Calculated properties

## Ca2 Rh3 Zn1 (space group R3̄m), uniaxial [0001] strain of +2%
DFT (PBEsol) results
volume: 17.5 Å³ per atom

## Nb1 Se2 (space group P6₃/mmc)
HSE06+D3(BJ) results
remark: doubtful: it includes the strain energy of another functional's geometry
formation energy: -0.94 eV per atom

## Ir1 Ru1 Y1 (space group Imma), ε_biax = -3.6% in the (001) plane
PET-MAD-S 1.6 (machine-learned potential) results
volume: 17.3 Å³ per atom

## C4 Co1 Mg1 N4 Se4 (space group I4̄)
MACE-MPA-0 (machine-learned potential) results
shear modulus (Hill average): 4.38 GPa
Young's modulus (Hill average): 11.27 GPa
elastic constant C11: 22.21 GPa
elastic constant C12: 4.70 GPa
elastic constant C13: 7.20 GPa
elastic constant C33: 7.54 GPa